First-principles data

| formula | symmetry | case | method | remark | result |
|---|---|---|---|---|---|
| TlCdCrCl6 (11-20) | No. 149 | 6.5 Å thick film | optB88-vdW | doubtful: it includes the strain energy of another functional's geometry | surface formation energy 0.32 J m⁻² |
| CaY2O2 (100) | No. 139 | 5.8 Å thick film | LDA | doubtful: it includes the strain energy of another functional's geometry | surface formation energy 0.87 J m⁻² |
| TiPt6Ga | No. 123 | neutral interstitial He atom, supercell size: 32 atoms | HSE06 | - | average DOS within approximately ±0.4 eV of the Fermi level 0.367 states/eV per atom |
| K2LiSb | No. 63 | - | PBEsol | - | cell volume per atom 34.7 A^3/atom |
| Ti5WMn4 | No. 123 | - | MACE-MPA-0 (machine-learned potential) | - | ΔHf -0.20 eV atom⁻¹ |
| CoNi5Cu4 | No. 123 | Zn-for-Cu substitution (site 2 of 2), Zn doping level: 25% | PBEsol | - | a-axis length 2.507 Å; c-axis lattice parameter 17.25 Å; average distance from the dopant site to its 12 nearest neighbors 2.501 Å; ΔV/V (per-atom volumes) 1.317 % |
| Ni3Ge | - | (100) film, about 9 Å thick, with Pd for the outermost Ni | HISS | - | electron work function 4.87 eV |
| Sr2MnGaO5 | No. 46 | neutral vacant Mn site, 36-atom supercell, elemental reference states | r²SCAN | - | defect formation energy 5.30 eV |
| Cs2PtF4Cl2 | No. 139 | - | PET-MAD-S 1.6+D3(BJ) (machine-learned potential) | - | compression modulus 19 GPa |
| Ba2Ag4Zn3Ga | No. 115 | neutral vacant Ag site (site 2 of 3), supercell size: 30 atoms | HSE12s | - | average DOS within approximately ±0.4 eV of the Fermi level 0.476 states/eV per atom |
| Li2TeI6 | - | Sb-for-Te substitution in a sheet, substituted fraction x = 1/7 | PBEsol | - | electron affinity (EA) 5.98 eV |
| HfTaNb4N6 | No. 187 | Bi-for-Nb substitution (site 1 of 2), Bi doping level: 25% | PBEsol | - | average DOS within approximately ±0.4 eV of the Fermi level 0.276 states/eV per atom |
| RbCaCO3F | P-6m2 | (11-20) surface, 5.1 Å film | PBEsol | - | surface formation energy 0.40 J m⁻² |
| WMoS2Te2 | - | two-dimensional crystal | HSE12s | doubtful | electron affinity (EA) 3.22 eV |
| Rh5Zn4Si | P4/mmm | (101) surface, 11.6 Å film | HSE06 | - | electron work function 3.95 eV |
| ZrSnS4 | Imma | (110) surface, 10.3 Å film | HSE03 | - | VBM depth below vacuum 6.68 eV |
| V3Mo2Ru | P4/mmm | (101) surface, 11.4 Å film | optB88-vdW | doubtful: it includes the strain energy of another functional's geometry | surface formation energy 3.10 J m⁻² |
| Y2Pt2Sn | P4/mbm | Ni substituting for Pt, 1 in 12 | PET-OMat-S (machine-learned potential) | - | substitution energy E_sub 1.35 eV |
| Sr5N2Se2 | No. 12 | - | HSEsol | - | calculated lowest direct bandgap 1.630 eV; hole conductivity effective mass (directional harmonic mean) 1.546 mₑ |
| VNi6In | No. 123 | neutral vacant In site, supercell size: 32 atoms | PBEsol | - | average DOS within approximately ±0.4 eV of the Fermi level 0.962 states/eV per atom |
| Na2NiGaF7 | No. 74 | Pb-for-Na substitution (site 1 of 2), substituted fraction x = 1/8 | PBEsol | not the ground state | calculated largest gap near EF 1.142 eV; calculated energy gap between occupied and unoccupied states 0.000 eV |
| Cu2SiO3 | Cmc21 | Al substituting for Si, 1 in 6 | HSE06 | doubtful: it includes the strain energy of another functional's geometry | substitution energy E_sub 0.82 eV |
| Sc3In2Al | No. 123 | neutral vacant Sc site (next to 8 In and 4 Sc), supercell size: 24 atoms | LAK | - | average DOS within approximately ±0.4 eV of the Fermi level 0.627 states/eV per atom |
| MoWSe6 | Amm2 | - | GFN1-xTB (tight binding) | - | calculated band gap 0.00 eV |
| HfTaFe2Ga10 | No. 139 | - | AM05 | doubtful: it includes the strain energy of another functional's geometry | energy relative to the composition-weighted average of TaFeGa5 and HfFeGa5 in their P4/mmm forms -0.850 meV/atom |
| RhNiCuZn | No. 216 | - | MACE-MPA-0 (machine-learned potential) | - | isotropic shear modulus μ (Hill approximation) 42.45 GPa; polycrystalline Young's modulus (Hill) 117.3 GPa; second-order elastic constant C11 177.3 GPa; second-order elastic constant C12 158.3 GPa; second-order elastic constant C44 100.6 GPa; Hill-averaged Poisson ratio 0.381 |
| Pt4CuAl3 | No. 69 | - | r2SCAN+SOC | doubtful: it includes the strain energy of another functional's geometry | ΔHf -0.87 eV atom⁻¹ |
| CaMg5La4 | No. 123 | - | PBEsol | without LO-TO splitting | maximum zone-center phonon frequency (no LO-TO splitting) 205 cm-1 |
| PbSn3Te4 | No. 65 | neutral Te-on-Sn antisite defect (site 2 of 2), 32-atom supercell, elemental reference states | r2SCAN+SOC | doubtful: it includes the strain energy of another functional's geometry | defect formation energy 1.34 eV |
| ScZr2Al | P4/mmm | Mn substituting for Zr, 1 in 16 | PBEsol | - | a-axis length 4.297 Å; c-axis lattice parameter 4.335 Å; average distance from the dopant site to its 12 nearest neighbors 2.999 Å; ΔV/V (per-atom volumes) -1.244 % |
| KInH | No. 166 | neutral vacant K site, supercell size: 24 atoms | r²SCAN | - | average outward relaxation of the first-neighbor shell around the defect 0.136 Å; max. displacement of host atoms 0.195 Å |
| ScAu5 | No. 189 | Ga-for-Au substitution (next to 10 Au and 2 Sc), substituted fraction x = 1/30 | r²SCAN | - | a-axis length 5.028 Å; c-axis lattice parameter 4.871 Å; average distance from the dopant site to its 12 nearest neighbors 2.904 Å; ΔV/V (per-atom volumes) -0.274 % |